Computed values

transition-state theory on optB88-vdW//r²SCAN+rVV10 run on Mo (110), bare, Mo(CO)6 adsorbed on a full inhibitor layer of octylphosphonic acid (bound by OctPO3H2 → PC8H18O3* + ½ H2; 5.9 per nm²), less one molecule per cell,, 1.54 nm² cell (remark: not checked against measurements; the reference layer relaxed to a lower form; with estimated vibrations) finished: Arrhenius activation energy of molecular desorption (250 °C) = 0.66 eV, log10 of the rate constant of molecular desorption in s⁻¹ (150 °C) = 8.5, log10 of the rate constant of molecular desorption in s⁻¹ (250 °C) = 10.0, log10 of the rate constant of molecular desorption in s⁻¹ (350 °C) = 11.0
transition-state theory on r²SCAN+rVV10 run on bare Ru(0001), tetrakis(dimethylamido)hafnium adsorbed on a full inhibitor layer of (diethylamino)trimethylsilane (bound by SiMe3(NEt2) → SiC7H18N* + ½ H2; 1.9 per nm²), less one molecule per cell,, 1.57 nm² cell (remark: not checked against measurements; the inhibitors move aside, over an unknown barrier; with estimated vibrations) finished: Arrhenius activation energy of molecular desorption (250 °C) = 3.47 eV, log10 of the prefactor of molecular desorption in s⁻¹ (250 °C) = 23.6, log10 of the rate constant of molecular desorption in s⁻¹ (150 °C) = -17.7, log10 of the rate constant of molecular desorption in s⁻¹ (250 °C) = -9.8, log10 of the rate constant of molecular desorption in s⁻¹ (350 °C) = -4.5
transition-state theory on ωB97M-V//r²SCAN+rVV10 run on amorphous HfO2 with 6.7 OH per nm², HfCl4 adsorbed on a full inhibitor layer of CF3C2H4SH (bound by CF3C2H4SH + OH* → C3H4SF3* + H2O; 3.3 per nm²), less one molecule per cell,, 1.19 nm² cell (remark: not checked against measurements; one patch of a glass that a learned potential made; with estimated vibrations) finished: Arrhenius activation energy of molecular desorption (250 °C) = 1.66 eV, log10 of the rate constant of molecular desorption in s⁻¹ (150 °C) = -2.5, log10 of the rate constant of molecular desorption in s⁻¹ (250 °C) = 1.3, log10 of the rate constant of molecular desorption in s⁻¹ (350 °C) = 3.8
transition-state theory on HSE06-D3(BJ)//r²SCAN+rVV10 run on amorphous MoO3 with 4.1 OH per nm² (a model of molybdenum's native oxide), tricarbonyl(trimethylenemethane)ruthenium adsorbed on a full inhibitor layer of aniline (bound by aniline + OH* → C6H6N* + H2O; 2.7 per nm²), 1.46 nm² cell (remark: not checked against measurements; one patch of a glass that a learned potential made; with estimated vibrations) finished: Arrhenius activation energy of molecular desorption (250 °C) = 0.75 eV, log10 of the rate constant of molecular desorption in s⁻¹ (150 °C) = 8.6, log10 of the rate constant of molecular desorption in s⁻¹ (250 °C) = 10.3, log10 of the rate constant of molecular desorption in s⁻¹ (350 °C) = 11.5
transition-state theory on ωB97M-V//r²SCAN+rVV10 run on a-Si3N4 with an areal density of 4.3 per nm² for NH2 and 4.3 per nm² for NH, H2O adsorbed on a full inhibitor layer of butanoic acid (bound by nPrCOOH + NH2* → C4H7O2* + NH3; 4.3 per nm²), 1.16 nm² cell (remark: r2SCAN+rVV10 missed its lab check on layers' densities and losses; one patch of a glass that a learned potential made; the slab has a lower form) finished: Arrhenius activation energy of molecular desorption (250 °C) = 0.51 eV, log10 of the rate constant of molecular desorption in s⁻¹ (150 °C) = 9.8, log10 of the rate constant of molecular desorption in s⁻¹ (250 °C) = 11.0, log10 of the rate constant of molecular desorption in s⁻¹ (350 °C) = 11.7, log10 of the rate constant of molecular desorption in s⁻¹ (450 °C) = 12.3
transition-state theory on HSE06-D3(BJ)//r²SCAN+rVV10 run on amorphous SiO2 with 4.1 F per nm², bis(cyclopentadienyl)ruthenium adsorbed, 1.45 nm² cell (remark: not checked against measurements; one patch of a glass that a learned potential made; the slab has a lower form) finished: Arrhenius activation energy of molecular desorption (250 °C) = 0.61 eV, log10 of the rate constant of molecular desorption in s⁻¹ (150 °C) = 8.9, log10 of the rate constant of molecular desorption in s⁻¹ (250 °C) = 10.3, log10 of the rate constant of molecular desorption in s⁻¹ (350 °C) = 11.2, log10 of the rate constant of molecular desorption in s⁻¹ (450 °C) = 11.9
transition-state theory on r²SCAN+rVV10 run on amorphous Ta2O5 with 4.7 OH per nm², carrying the product of O-H* + Mo(NMe2)4 → O-Mo(NMe2)3* + HNMe2 (with further changes of bonds), H2 adsorbed, 1.27 nm² cell (remark: not checked against measurements; one patch of a glass that a learned potential made; the precursor's own reaction is doubtful; the slab has a lower form) finished: Arrhenius activation energy of molecular desorption (250 °C) = 0.05 eV, log10 of the prefactor of molecular desorption in s⁻¹ (250 °C) = 13.5, log10 of the rate constant of molecular desorption in s⁻¹ (150 °C) = 12.9, log10 of the rate constant of molecular desorption in s⁻¹ (250 °C) = 13.0, log10 of the rate constant of molecular desorption in s⁻¹ (350 °C) = 13.1, log10 of the rate constant of molecular desorption in s⁻¹ (450 °C) = 13.1
transition-state theory on rev-vdW-DF2//r²SCAN+rVV10 run on adsorbate-free amorphous Al2O3, tricarbonyl(2,3-dimethylbutadiene)ruthenium adsorbed, 1.11 nm² cell (remark: this method missed its lab check on desorption; one patch of a glass that a learned potential made) finished: Arrhenius activation energy of molecular desorption (250 °C) = 0.95 eV, log10 of the rate constant of molecular desorption in s⁻¹ (150 °C) = 8.1, log10 of the rate constant of molecular desorption in s⁻¹ (250 °C) = 10.3, log10 of the rate constant of molecular desorption in s⁻¹ (350 °C) = 11.7, log10 of the rate constant of molecular desorption in s⁻¹ (450 °C) = 12.7
transition-state theory on HSE06-D3(BJ)//r²SCAN+rVV10 run on (0001)-oriented AlN (uppermost Al sites ¾ NH2, ¼ NH3) with N-bound MoOCl3 left by HCl elimination between MoOCl4 and a surface N-H group, H2 adsorbed, 1.00 nm² cell (remark: not checked against measurements; the polar slab has an unscreened field; the precursor's own reaction is doubtful) finished: Arrhenius activation energy of molecular desorption (250 °C) = 0.03 eV
transition-state theory on optB88-vdW//r²SCAN+rVV10 run on hydroxylated hexagonal La2O3(0001) slab with a surface OH concentration of 10.0 nm⁻², MoO2Cl2 adsorbed, 1.20 nm² cell (remark: not checked against measurements; includes a surface proton's move; the slab has a lower form; the surface has many forms, and lower ones may exist) finished: Arrhenius activation energy of molecular desorption (250 °C) = 2.81 eV, log10 of the rate constant of molecular desorption in s⁻¹ (150 °C) = -14.6, log10 of the rate constant of molecular desorption in s⁻¹ (250 °C) = -8.2, log10 of the rate constant of molecular desorption in s⁻¹ (350 °C) = -3.9, log10 of the rate constant of molecular desorption in s⁻¹ (450 °C) = -0.7
transition-state theory on optB88-vdW//r²SCAN+rVV10 run on Cu (111), bare, RuO4 adsorbed on a full inhibitor layer of butyltrihydroxysilane (bound by Si(nBu)(OH)3 → SiC4H11O3* + ½ H2; 5.4 per nm²), less one molecule per cell,, 1.48 nm² cell (remark: not checked against measurements; it binds more strongly between the inhibitors; the reference layer relaxed to a lower form; with estimated vibrations) finished: Arrhenius activation energy of molecular desorption (250 °C) = 0.88 eV, log10 of the rate constant of molecular desorption in s⁻¹ (150 °C) = 4.9, log10 of the rate constant of molecular desorption in s⁻¹ (250 °C) = 6.9, log10 of the rate constant of molecular desorption in s⁻¹ (350 °C) = 8.3
transition-state theory on r²SCAN+rVV10 run on W (110), bare, WOCl4 adsorbed on a full inhibitor layer of aniline (bound by aniline → C6H6N* + ½ H2; 2.7 per nm²), 1.48 nm² cell (remark: not checked against measurements; each molecule is taken to wait as the bound ion; the adsorbed precursor is ionized, so this holds only at about one per cell; with estimated vibrations) finished: Arrhenius activation energy of molecular desorption (400 °C) = 1.86 eV, log10 of the prefactor of molecular desorption in s⁻¹ (400 °C) = 16.7, log10 of the rate constant of molecular desorption in s⁻¹ (250 °C) = -1.3, log10 of the rate constant of molecular desorption in s⁻¹ (400 °C) = 2.8, log10 of the rate constant of molecular desorption in s⁻¹ (550 °C) = 5.3
transition-state theory on optB88-vdW//r²SCAN+rVV10 run on TiN(100) (clean surface), MoCl5 adsorbed on a full inhibitor layer of butanoic acid (bound by nPrCOOH → C4H7O2* + ½ H2; 5.6 per nm²), 1.78 nm² cell (remark: not checked against measurements; each molecule is taken to wait as the bound ion; the adsorbed precursor is ionized, so this holds only at about one per cell; with estimated vibrations) finished: Arrhenius activation energy of molecular desorption (400 °C) = 1.47 eV, log10 of the rate constant of molecular desorption in s⁻¹ (250 °C) = 2.7, log10 of the rate constant of molecular desorption in s⁻¹ (400 °C) = 5.9, log10 of the rate constant of molecular desorption in s⁻¹ (550 °C) = 7.8
transition-state theory on HSE06-D3(BJ)//r²SCAN+rVV10 run on Ge(100)-(2×1) with two H per dimer, one on each dimer atom, MoF6 adsorbed, 1.28 nm² cell (remark: not checked against measurements; an electron probably moves on adsorption; its electronic state is in doubt) finished: Arrhenius activation energy of molecular desorption (250 °C) = 0.59 eV, log10 of the rate constant of molecular desorption in s⁻¹ (150 °C) = 7.7, log10 of the rate constant of molecular desorption in s⁻¹ (250 °C) = 9.0, log10 of the rate constant of molecular desorption in s⁻¹ (350 °C) = 9.9, log10 of the rate constant of molecular desorption in s⁻¹ (450 °C) = 10.5
transition-state theory on optB88-vdW//r²SCAN+rVV10 run on GaN(0001) with a mixed 3:1 OH:H2O termination, one group on every top Ga atom, HfCl4 adsorbed, 1.05 nm² cell (remark: not checked against measurements; includes a surface proton's move; the polar slab has an unscreened field; the slab has a lower form) finished: Arrhenius activation energy of molecular desorption (250 °C) = 1.82 eV, log10 of the rate constant of molecular desorption in s⁻¹ (150 °C) = -2.8, log10 of the rate constant of molecular desorption in s⁻¹ (250 °C) = 1.3, log10 of the rate constant of molecular desorption in s⁻¹ (350 °C) = 4.1, log10 of the rate constant of molecular desorption in s⁻¹ (450 °C) = 6.1
transition-state theory on rev-vdW-DF2//r²SCAN+rVV10 run on native cobalt oxide, modelled as wurtzite CoO(0001) with 5.7 bridging OH/nm², MoO2Cl2 adsorbed on a full inhibitor layer of butylphosphonic acid (bound by BuPO3H2 → PC4H10O3* + H*; 2.8 per nm²), less one molecule per cell,, 1.40 nm² cell (remark: not checked against measurements; this method nearly closes the oxide's gap; with estimated vibrations) finished: Arrhenius activation energy of molecular desorption (400 °C) = 1.76 eV, log10 of the rate constant of molecular desorption in s⁻¹ (250 °C) = 0.8, log10 of the rate constant of molecular desorption in s⁻¹ (400 °C) = 4.6, log10 of the rate constant of molecular desorption in s⁻¹ (550 °C) = 7.0
transition-state theory on optB88-vdW//r²SCAN+rVV10 run on amorphous Si2N2O functionalized with NH2 at 1.7/nm², OH at 3.4/nm² and NH at 3.4/nm², bis(ethylcyclopentadienyl)ruthenium adsorbed on a full inhibitor layer of (dimethylamino)trimethylsilane (bound by SiMe3(NMe2) + H* → SiC3H9* + C2H7N; 2.5 per nm²), less one molecule per cell,, 1.18 nm² cell (remark: not checked against measurements; one patch of a glass that a learned potential made; the slab has a lower form; with estimated vibrations) finished: Arrhenius activation energy of molecular desorption (250 °C) = 0.87 eV, log10 of the rate constant of molecular desorption in s⁻¹ (150 °C) = 7.9, log10 of the rate constant of molecular desorption in s⁻¹ (250 °C) = 9.9, log10 of the rate constant of molecular desorption in s⁻¹ (350 °C) = 11.2
transition-state theory on r²SCAN+rVV10 run on bare TiSi2(001) in the C54 phase, MoO2Cl2 adsorbed on a full inhibitor layer of bis(dimethylamino)dimethylsilane (bound by SiMe2(NMe2)2 → SiC4H12N* + C2H6N*; 1.3 per nm²), less one molecule per cell,, 1.57 nm² cell (remark: not checked against measurements; the slab has a lower form; with estimated vibrations) finished: Arrhenius activation energy of molecular desorption (400 °C) = 5.06 eV, log10 of the prefactor of molecular desorption in s⁻¹ (400 °C) = 17.9, log10 of the rate constant of molecular desorption in s⁻¹ (250 °C) = -30.9, log10 of the rate constant of molecular desorption in s⁻¹ (400 °C) = -20.0, log10 of the rate constant of molecular desorption in s⁻¹ (550 °C) = -13.1
transition-state theory on ωB97M-V//r²SCAN+rVV10 run on a-InGaZnO4 slab with 6.9 surface OH per nm², (cyclopentadienyl)tris(dimethylamido)hafnium adsorbed, 1.16 nm² cell (remark: not checked against measurements; one patch of a glass that a learned potential made; the slab has a lower form) finished: Arrhenius activation energy of molecular desorption (250 °C) = 2.52 eV, log10 of the rate constant of molecular desorption in s⁻¹ (150 °C) = -7.2, log10 of the rate constant of molecular desorption in s⁻¹ (250 °C) = -1.5, log10 of the rate constant of molecular desorption in s⁻¹ (350 °C) = 2.4, log10 of the rate constant of molecular desorption in s⁻¹ (450 °C) = 5.2
transition-state theory on optB88-vdW//r²SCAN+rVV10 run on bare TaN(100) (cubic, distorted), MoCl5 adsorbed on a full inhibitor layer of (dimethylamino)trimethylsilane (bound by SiMe3(NMe2) → SiC5H14N* + ½ H2; 1.9 per nm²), 1.54 nm² cell (remark: not checked against measurements; its electronic state is in doubt; the ideal slab's distortion is peculiar to this cell; with estimated vibrations) finished: Arrhenius activation energy of molecular desorption (400 °C) = 5.87 eV, log10 of the rate constant of molecular desorption in s⁻¹ (250 °C) = -36.9, log10 of the rate constant of molecular desorption in s⁻¹ (400 °C) = -24.3, log10 of the rate constant of molecular desorption in s⁻¹ (550 °C) = -16.3
transition-state theory on optB88-vdW//r²SCAN+rVV10 run on CoSi2(111) (bare, Si-Co-Si termination), MoO2Cl2 adsorbed on a full inhibitor layer of butanethiol (bound by BuSH → C4H9S* + H*; 3.6 per nm²), less one molecule per cell,, 1.10 nm² cell (remark: not checked against measurements; with estimated vibrations) finished: Arrhenius activation energy of molecular desorption (400 °C) = 2.06 eV, log10 of the rate constant of molecular desorption in s⁻¹ (250 °C) = -0.6, log10 of the rate constant of molecular desorption in s⁻¹ (400 °C) = 3.9, log10 of the rate constant of molecular desorption in s⁻¹ (550 °C) = 6.7
transition-state theory on HSE06-D3(BJ)//r²SCAN+rVV10 run on amorphous WO3 with 4.1 OH per nm² (a model of tungsten's native oxide), HfCl4 adsorbed on a full inhibitor layer of trimethoxy(propyl)silane (bound by Si(nPr)(OMe)3 + H* → SiC5H13O2* + CH4O; 2.0 per nm²), less one molecule per cell,, 1.46 nm² cell (remark: not checked against measurements; one patch of a glass that a learned potential made; with estimated vibrations) finished: Arrhenius activation energy of molecular desorption (250 °C) = 1.63 eV, log10 of the rate constant of molecular desorption in s⁻¹ (150 °C) = -1.6, log10 of the rate constant of molecular desorption in s⁻¹ (250 °C) = 2.2, log10 of the rate constant of molecular desorption in s⁻¹ (350 °C) = 4.7
transition-state theory on optB88-vdW//r²SCAN+rVV10 run on Si0.5Ge0.5(100)-(2×1), with one H on each dimer atom, RuO4 adsorbed, 1.22 nm² cell (remark: not checked against measurements; a lower, reacted state exists; one random arrangement of the alloy) finished: Arrhenius activation energy of molecular desorption (250 °C) = 0.40 eV, log10 of the rate constant of molecular desorption in s⁻¹ (150 °C) = 10.3, log10 of the rate constant of molecular desorption in s⁻¹ (250 °C) = 11.2, log10 of the rate constant of molecular desorption in s⁻¹ (350 °C) = 11.8, log10 of the rate constant of molecular desorption in s⁻¹ (450 °C) = 12.2
transition-state theory on rev-vdW-DF2//r²SCAN+rVV10 run on NiAl(110) (clean surface), bis(ethylcyclopentadienyl)ruthenium adsorbed on a full inhibitor layer of aniline (bound by aniline → C6H6N* + ½ H2; 4.3 per nm²), less one molecule per cell,, 0.92 nm² cell (remark: not checked against measurements; crowded by its periodic images; with estimated vibrations) finished: Arrhenius activation energy of molecular desorption (250 °C) = 0.66 eV, log10 of the rate constant of molecular desorption in s⁻¹ (150 °C) = 10.4, log10 of the rate constant of molecular desorption in s⁻¹ (250 °C) = 11.9, log10 of the rate constant of molecular desorption in s⁻¹ (350 °C) = 12.9